Computed values

formula & symmetry & case & theory & remark & result & expt. \\
\hline
orthorhombic PtTaS5 & No. 63 & electrons & HSE06+SOC & - & thermopower at 300 K for a doping level of 1e+21 cm⁻³ -3 μV/K & - \\
triclinic Cd2B2O5 & No. 2 & substitutional C impurity at the O site (C_{O}), 2i site at (0.27, 0.7, 0.06) & r2SCAN with HSE06 band edges & - & charge-state transition level (-1/-2) under the CBM 0.33 eV & - \\
P3221 SiO2(01-11) on Fm-3m RbH(110) & - & - & r2SCAN+rVV10 & - & ideal work of separation (W_sep) 0.66 J/m^2; interfacial dipole -0.05 eV & - \\
orthorhombic Ba4PS2 & No. 63 & - & r2SCAN+rVV10 & - & shortest Ba–S bond length 3.09 Å; shortest Ba–P bond length 3.25 Å & - \\
monoclinic GaCo4Fe & No. 12 & - & r2SCAN+SOC & - & magnetic anisotropy energy density 1.04 MJ/m³; magnetocrystalline anisotropy energy 0.089 meV per magnetic atom; μ₀H_a 1.6 T; κ (magnetic hardness) 0.69; theoretical maximum energy product 552 kJ/m³ & - \\
CrBAsO & Pmc21 & - & r2SCAN+SOC & - & magnetic anisotropy energy density 0.092 MJ/m³; magnetocrystalline anisotropy energy 0.028 meV per magnetic atom & - \\
cubic Ni6Sc2B & No. 225 & - & r2SCAN & - & compression modulus 176 GPa & - \\
rhombohedral ordered Mg0.2Cd0.8Te & No. 160 & holes & r2SCAN+SOC & - & thermopower at 300 K for a doping level of 1e+21 cm⁻³ 30 μV/K & - \\
tetragonal CuZrSiAs & No. 129 & holes & r2SCAN+SOC & The undoped crystal's own electrons and holes change the coefficient by 10 μV/K or more up to 10²¹ per cm³ at 300 K, up to 10²¹ at 600 K and up to 10²¹ at 900 K, and the second set's often at heavier doping and lower temperature too. Those values, of which some even have their sign reversed, hang on the overlap, and on giving electrons and holes the same relaxation time. r2SCAN can close a real gap. HSE06 gives these bands no gap & thermopower at 300 K for a doping level of 1e+18 cm⁻³ -6 μV/K; thermopower at 300 K for a doping level of 1e+20 cm⁻³ -7 μV/K & - \\
orthorhombic NbScO4 & No. 30 & substitutional Ti impurity at the Nb site (Ti_{Nb}), in the growth regime where the defect forms most readily & r2SCAN with HSE06 band edges & - & midgap formation energy 0.36 eV & - \\
cubic MoMgBa2O6 & No. 225 & antisite Ba on the Mg sublattice (Ba_{Mg}), in the growth regime where the defect forms most readily & r2SCAN with HSE06 band edges & - & midgap formation energy 3.39 eV & - \\
Ni2Pt5Cu2 & C2/m & - & r2SCAN+SOC & - & magnetic anisotropy energy density 0.15 MJ/m³; magnetocrystalline anisotropy energy 0.058 meV per magnetic atom & - \\
hexagonal CuBaSb & No. 194 & neutral vacant Sb site (Va_{Sb}), Sb-rich conditions & r2SCAN+rVV10 & ends as Cu on Sb's site beside a vacancy of Cu & E_f 3.28 eV & - \\
hexagonal Hf2S(0001) deposited on rhombohedral B(10-11) & - & - & r2SCAN+rVV10 & this method failed a lab check: work of separation & ideal work of separation (W_sep) 4.27 J/m^2 & - \\
orthorhombic Y4C2Bi & No. 63 & - & r2SCAN & - & ρλ along the worst axis 276 ×10⁻¹⁶ Ω m² & - \\
tetragonal InCuGeS4 & No. 82 & - & r2SCAN & - & polaron-renormalized hole effective mass 1.4 mₑ & - \\
monoclinic V4SnO12 & No. 5 & at a temperature of 300 K & r2SCAN & - & frequency below which phonons contribute 50% of κL in 100 nm grains 67 cm^-1 & - \\
monoclinic TiSi2O6 & No. 15 & substitutional Nb impurity at the Ti site (Nb_{Ti}) & r2SCAN with HSE06 band edges & - & charge-state transition level (+1/0) referenced to the VBM 4.39 eV; charge-state transition level (+1/0) under the CBM 0.83 eV & - \\
C10H12Cl2O4 & P21/c & - & r2SCAN+rVV10 shifted to the HSE06 gap & - & Vd 13 & - \\
chalcopyrite GaAgSe2 & - & using the r²SCAN-relaxed structure & evGW0 & - & calculated minimum direct band gap 1.81 eV & band gap 1.82 eV (chalcopyrite) \\
rhombohedral Mg2Sc2C & No. 166 & - & r2SCAN & - & net spin moment 0.00 μ_B/atom & - \\
LaCo5 on 6H-SiC(000-1) & - & - & r2SCAN & - & interface energy 1.33 J/m^2 & - \\
tetragonal TiNi4S4 & No. 121 & - & r2SCAN+SOC & - & magnetic anisotropy energy density 0.31 MJ/m³; magnetocrystalline anisotropy energy 0.067 meV per magnetic atom & - \\
monoclinic CdS2O7 & No. 14 & at a temperature of 300 K & r2SCAN & - & median τ of heat-carrying phonons 6.9 ps & - \\